{"compound": "alpha-Al2O3", "space_group": "R-3c", "system": "Ga on Al's site next to a vacancy of O, net spin 0 μB at charge +2 and 1 μB at charge +1, in a metastable form at charge +1", "method": "DFT (r2SCAN)", "remark": "one charge is never the lowest (negative U); such energies were too low in their lab check", "vertical emission energy if radiative (electron capture at charge +2) [eV]": 3.04, "vertical photoionization energy (electron release from charge +1) [eV]": 6.00, "vertical emission energy if radiative (hole capture at charge +1) [eV]": 1.15, "vertical photoionization energy (hole release from charge +2) [eV]": 4.11}
{"compound": "SiO2/Si(001)", "system": "Si dangling bond (backed by three Si, a centre of the Pb family) near the interface, 0.9 Å into the Si from interface 1, total charge 0, reaction: Si-Cl + H2O → Si-OH + HCl", "method": "DFT (r2SCAN)", "remark": "one path at one site in one model; not checked against measurements", "forward barrier [eV]": 1.54}
{"compound": "O2 adsorbed on bare tetragonal SrTiO3(001) with TiO2 termination", "system": "coverage 0.83 × 10¹⁴ cm⁻², molecular state", "method": "HSE06-D3//r2SCAN+rVV10", "remark": "not checked against measurements; the real surface's reconstruction is left out", "adsorption energy (negative if bound) [eV]": -0.18}
{"compound": "amorphous indium zinc oxide (5:1 In:Zn) with one O replaced by N", "system": "O site originally coordinated by three In atoms at 2.05, 2.09 and 2.09 Å", "method": "DFT (r2SCAN)", "remark": "a learned potential made the glass; not checked against measurements, and a related check on crystals missed; a single hole may be bound too weakly; one site in one model; may include the glass's own relaxation; in a larger cell the conduction band may take its electrons; includes a lasting rearrangement of the glass", "transition level below conduction band (+1/0) [eV]": -0.27, "transition level above valence band (+1/0) [eV]": 1.00}
{"compound": "deposition of HfSi2(s) from HfF4(g) and 8 SiH2I2(g), releasing 4 SiI4(g), 2 SiF2(g) and 8 H2(g)", "method": "r2SCAN+rVV10//rev-vdW-DF2", "remark": "this method missed its lab check, putting depositions too far uphill", "electronic reaction energy [eV]": 2.98, "reaction free energy with each gas at 1 bar (200 °C) [eV]": 0.64, "reaction free energy with each gas at 1 bar (300 °C) [eV]": 0.22, "reaction free energy with each gas at 1 bar (400 °C) [eV]": -0.22}
{"compound": "N vacancy plus H close to the interface between Si3N4 and a polar face of GaN", "system": "1.4 Å into the GaN from its (0001) gallium-face interface with Si3N4 (interface 1)", "method": "DFT (r2SCAN)", "remark": "one site in one model; the passivant doesn't stay bonded at the defect; its depth differs with its charge; not checked against measurements", "passivation reaction energy (negative if exothermic) exchanging atoms with H2 molecules (Fermi level at mid-gap of GaN) [eV]": -0.42}
{"compound": "In-Ga-Zn oxide (amorphous, 2:3:1 metal atomic ratio)", "system": "O atom (neighbours Zn at 1.93 Å (which has 4 O), In at 2.10 Å (5 O), In at 2.16 Å (5 O); 2.26 Å from the defect) at an O vacancy holding one H (charge +1; as H on metal; the missing O was bonded to 2 In and 1 Ga; nearest metals Ga at 1.9 Å, In at 1.9 Å, In at 2.5 Å, Ga at 2.9 Å and Zn at 3.0 Å)", "method": "DFT (r2SCAN)", "remark": "not checked against measurements; a learned potential made the glass; without the cell's charged background, about 0.2 eV higher per unit of positive charge; with the core hole its sign may differ", "initial-state O 1s binding-energy shift (relative to its element's mean in the defect-free film) [eV]": 0.57, "initial-state O 1s binding-energy shift (relative to the same atom without the defect) [eV]": 0.94}
{"compound": "Ga dangling bond back-bonded to three N atoms near the Al2O3/Al0.25Ga0.75N(0001) interface", "system": "0.9 Å into the Al0.25Ga0.75N from interface 1, the Ga face, (0001), of Al0.25Ga0.75N against Al2O3, total charge 0, reaction: among the atoms of Ga-F + H2O, a step that breaks Ga-F, O-Al, Al-F and O-H and forms O-H, Al-O and Al-F", "method": "RPBE", "remark": "one path at one site in one model; the reactants have a lower arrangement; not checked against measurements", "energy of the initial state relative to the neutral passivated site alone and H2O in the gas [eV]": 1.30}
{"compound": "AlH(CH3)2F(ads) → Al(CH3)2F(ads) + H(ads) on RuAl(110) with mixed Al/Ru termination", "method": "harmonic transition-state theory on optB88-vdW//rev-vdW-DF2", "remark": "the same calculation in rev-vdW-DF2 missed its lab check on barriers; the saddle has no imaginary mode on a rigid slab; the saddle is mainly another motion than the bond's breaking", "log10 of the forward rate constant in s⁻¹ (200 °C)": 12.3, "log10 of the forward rate constant in s⁻¹ (300 °C)": 12.3, "log10 of the forward rate constant in s⁻¹ (400 °C)": 12.3, "log10 of the backward rate constant in s⁻¹ (300 °C, per site at unit coverages)": 6.6}
{"compound": "4H-silicon carbide", "system": "pair made of As on the Si site and Be on the Si site (AsSi–BeSi), 4H, charge 0, S=1/2, h-site and k-site Si, nearly C1-symmetric", "method": "hybrid DFT (HSE06)", "net spin on all the As atoms [electrons]": 0.00, "net spin on all the Be atoms [electrons]": 0.06, "net spin on all the C atoms [electrons]": 0.90, "net spin on all the Si atoms [electrons]": 0.04}
{"compound": "bare (010) β-Ga2O3", "system": "Cl atom (in ClMoO2; bonded to Mo, and to Ga of the surface) of reacted MoO2Cl2 (split into ClMoO2 (on Ga and O) and Cl (on Ga)), adsorbed at an areal density of 0.73/nm²", "method": "HSE06 ΔSCF on r2SCAN+rVV10 geometries", "remark": "not checked against measurements; the surface is metastable, as it has a lower form; other products may be lower", "core-level Cl 2p3/2 binding-energy shift (relative to Cl bonded to Mo in gaseous MoO2Cl2) [eV]": -1.54}
{"compound": "a-GaZnO (Ga:Zn = 1:1)", "system": "Zn atom (neighbours O at 1.89, 1.92, 2.06 and 2.48 Å; nearest metal Ga at 2.90 Å; 3.07 Å from the defect) at an O vacancy (charge +2; the missing O was bonded to 1 Ga and 3 Zn; nearest metals Ga at 2.2 Å, Zn at 2.7 Å, Zn at 2.8 Å, Zn at 2.8 Å and Zn at 3.1 Å)", "method": "LAK ΔSCF on r2SCAN geometries", "remark": "not checked against measurements; a learned potential made the glass; includes a lasting rearrangement of the glass; without the cell's charged background, about 0.2 eV higher per unit of positive charge", "core-level Zn 2p binding-energy shift (relative to its element's mean in the defect-free film) [eV]": 0.66}